First-principles data

Q: What does r2SCAN give for a Zn atom (bonded to 4 O; 3.40 Å from the defect) at an O vacancy (charge +2; the missing O was bonded to 4 Zn; nearest metals Zn at 2.1 Å, Zn at 2.4 Å, Zn at 2.6 Å, Zn at 3.0 Å and Ga at 3.2 Å) in amorphous Ga-Zn oxide (Ga:Zn = 1:5) (remark: not checked against measurements; a learned potential made the glass; includes a lasting rearrangement of the glass; without the cell's charged background, about 0.2 eV higher per unit of positive charge; with the core hole its sign may differ)?
A: The initial-state zinc 1s core-electron binding energy minus its mean value in the film without defects is 0.42 eV and the change in the atom's initial-state Zn 1s binding energy on introducing the defect is 0.20 eV.

Task: estimate the r2SCAN result for a Zn atom (bonded to 4 O; 3.83 Å from the defect) at an O vacancy with one H 3.8 Å away (charge -1; as H on metal; the missing O was bonded to 1 Ga and 2 Zn; the metals nearest to the vacant site are In at 1.6 Å, In at 1.8 Å, Zn at 1.9 Å, Zn at 3.5 Å and In at 3.6 Å) in amorphous In-Ga-Zn oxide (In:Ga:Zn = 5:1:3) (remark: not checked against measurements; a learned potential made the glass; it may ionize in a larger cell; metals trap two of the electrons, and in HSE06 such forms are almost never as stable as charge +1; without the cell's charged background, about 0.2 eV higher per unit of positive charge; with the core hole its sign may differ).
Answer: initial-state zinc 1s core-electron binding energy minus its mean value in the film without defects 0.03 eV and change in the atom's initial-state Zn 1s binding energy on introducing the defect -0.15 eV

Task: estimate the r2SCAN result for a Zn atom (bonded to 5 O; 2.35 Å from the defect) at interstitial H (charge +1; as a hydroxyl; nearest metals Zn at 2.4 Å, Zn at 2.5 Å, Zn at 2.5 Å, In at 2.6 Å and Zn at 2.6 Å) in amorphous ternary oxide containing indium and zinc in a mole ratio of 1 to 2 (remark: not checked against measurements; a learned potential made the glass; without the cell's charged background, about 0.2 eV higher per unit of positive charge; with the core hole its sign may differ).
Answer: initial-state zinc 1s core-electron binding energy minus its mean value in the film without defects 0.20 eV and change in the atom's initial-state Zn 1s binding energy on introducing the defect 0.18 eV

Task: estimate the r2SCAN result for a Zn atom (bonded to 4 O; 3.75 Å from the defect) at an O vacancy (charge +2; the missing O was bonded to 4 Zn; nearest metals Zn at 2.5 Å, Zn at 2.6 Å, Zn at 2.6 Å, Zn at 2.9 Å and Zn at 3.0 Å) in a-In–Ga–Zn–O with cation ratio In:Ga:Zn = 5:1:6 (remark: not checked against measurements; a learned potential made the glass; without the cell's charged background, about 0.2 eV higher per unit of positive charge; with the core hole its sign may differ).
Answer: initial-state zinc 1s core-electron binding energy minus its mean value in the film without defects 0.13 eV and change in the atom's initial-state Zn 1s binding energy on introducing the defect -0.07 eV

Task: estimate the r2SCAN result for a Zn atom (bonded to 3 O and 1 H; to 4 O without the defect; 2.00 Å from the defect) at an O vacancy holding two H (charge +2; as one H on metal and a hydroxyl; the missing O was bonded to 2 In and 2 Zn; nearest metals In at 1.9 Å, Zn at 2.1 Å, Zn at 2.2 Å, Ga at 3.1 Å and In at 3.2 Å) in amorphous In-Ga-Zn oxide (In:Ga:Zn = 1:1:4) (remark: not checked against measurements; a learned potential made the glass; without the cell's charged background, about 0.2 eV higher per unit of positive charge; with the core hole its sign may differ).
Answer: initial-state zinc 1s core-electron binding energy minus its mean value in the film without defects 0.88 eV and change in the atom's initial-state Zn 1s binding energy on introducing the defect 0.91 eV

Q: What does r2SCAN give for a Zn atom (bonded to 4 O; 3.39 Å from the defect) at an O vacancy with one H 2.7 Å away (charge -1; as H on metal; the missing O was bonded to 1 In, 1 Ga and 1 Zn; the metals nearest to the vacant site are Zn at 1.8 Å, In at 1.8 Å, In at 2.8 Å, In at 2.9 Å and Ga at 3.1 Å) in a-In–Ga–Zn–O with cation ratio In:Ga:Zn = 4:2:3 (remark: not checked against measurements; a learned potential made the glass; metals trap two of the electrons, and in HSE06 such forms are almost never as stable as charge +1; without the cell's charged background, about 0.2 eV higher per unit of positive charge; with the core hole its sign may differ)?
A: The initial-state zinc 1s core-electron binding energy minus its mean value in the film without defects is -0.18 eV and the change in the atom's initial-state Zn 1s binding energy on introducing the defect is -0.13 eV.

Task: estimate the r2SCAN result for a Zn atom (bonded to 4 O; 2.40 Å from the defect) at interstitial H (charge +1; as a hydroxyl; nearest metals Zn at 2.3 Å, Zn at 2.4 Å, Zn at 2.5 Å, Ga at 2.6 Å and In at 2.9 Å) in a-InGaZnO$_{4}$ obtained at a quenching rate of 3 K ps⁻¹ (remark: not checked against measurements; a learned potential made the glass; includes a lasting rearrangement of the glass; without the cell's charged background, about 0.2 eV higher per unit of positive charge; with the core hole its sign may differ).
Answer: initial-state zinc 1s core-electron binding energy minus its mean value in the film without defects 0.17 eV and change in the atom's initial-state Zn 1s binding energy on introducing the defect -0.38 eV

Task: estimate the r2SCAN result for a Zn atom (bonded to 4 O; 3.62 Å from the defect) at an O vacancy holding one H (charge -1; as H on metal; the missing O was bonded to 1 Ga and 2 Zn; nearest metals Zn at 1.5 Å, Zn at 2.1 Å, Ga at 2.7 Å, Ga at 2.9 Å and Ga at 3.4 Å) in amorphous ternary oxide containing gallium and zinc in a mole ratio of 1 to 1 (remark: not checked against measurements; a learned potential made the glass; metals trap two of the electrons; without the cell's charged background, about 0.2 eV higher per unit of positive charge; with the core hole its sign may differ).
Answer: initial-state zinc 1s core-electron binding energy minus its mean value in the film without defects -0.12 eV and change in the atom's initial-state Zn 1s binding energy on introducing the defect -0.09 eV

Q: What does r2SCAN give for a Zn atom (bonded to 4 O; 3.23 Å from the defect) at an O vacancy holding one H (charge +1; as H on metal; the missing O was bonded to 3 In and 1 Zn; nearest metals In at 2.1 Å, Zn at 2.4 Å, In at 2.6 Å, In at 2.7 Å and In at 3.0 Å) in amorphous In-Zn oxide (In:Zn = 2:1) (remark: not checked against measurements; a learned potential made the glass; includes a lasting rearrangement of the glass; without the cell's charged background, about 0.2 eV higher per unit of positive charge; with the core hole its sign may differ)?
A: The initial-state zinc 1s core-electron binding energy minus its mean value in the film without defects is 0.28 eV and the change in the atom's initial-state Zn 1s binding energy on introducing the defect is 0.20 eV.

Task: estimate the r2SCAN result for a Zn atom (with a share of the trapped electrons; neighbours O at 1.89, 1.98 and 2.48 Å; nearest metal Ga at 2.30 Å; 4.29 Å from the defect) at an O vacancy holding one H (charge -1; as H on metal; the missing O was bonded to 3 Ga; nearest metals Ga at 1.5 Å, Ga at 2.0 Å, Zn at 2.7 Å, Ga at 2.8 Å and Zn at 3.4 Å) in amorphous ternary oxide containing gallium and zinc in a mole ratio of 2 to 1 (remark: not checked against measurements; a learned potential made the glass; metals trap two of the electrons; without the cell's charged background, about 0.2 eV higher per unit of positive charge; with the core hole its sign may differ).
Answer: initial-state zinc 1s core-electron binding energy minus its mean value in the film without defects 0.41 eV and change in the atom's initial-state Zn 1s binding energy on introducing the defect 0.25 eV

Task: estimate the r2SCAN result for a Zn atom (bonded to 5 O; to 4 O without the defect; 2.47 Å from the defect) at interstitial H (charge -1; as a hydroxyl; nearest metals Zn at 2.2 Å, Zn at 2.3 Å, Zn at 2.4 Å, Zn at 2.4 Å and Zn at 2.5 Å) in amorphous ternary oxide containing indium and zinc in a mole ratio of 1 to 5 (remark: not checked against measurements; a learned potential made the glass; metals trap two of the electrons, and in HSE06 such forms are almost never as stable as charge +1; includes a lasting rearrangement of the glass; without the cell's charged background, about 0.2 eV higher per unit of positive charge; with the core hole its sign may differ).
Answer: initial-state zinc 1s core-electron binding energy minus its mean value in the film without defects -0.34 eV and change in the atom's initial-state Zn 1s binding energy on introducing the defect -0.28 eV

Task: estimate the r2SCAN result for a Zn atom (bonded to 4 O; 3.68 Å from the defect) at an O vacancy holding two H (charge +2; as one H on metal and a hydroxyl; the missing O was bonded to 1 Ga and 3 Zn; nearest metals Ga at 1.7 Å, Zn at 2.1 Å, Zn at 2.3 Å, Zn at 2.9 Å and Ga at 3.4 Å) in amorphous Ga-Zn oxide (Ga:Zn = 1:2) (remark: not checked against measurements; a learned potential made the glass; without the cell's charged background, about 0.2 eV higher per unit of positive charge; with the core hole its sign may differ).
Answer: initial-state zinc 1s core-electron binding energy minus its mean value in the film without defects -0.01 eV and change in the atom's initial-state Zn 1s binding energy on introducing the defect 0.06 eV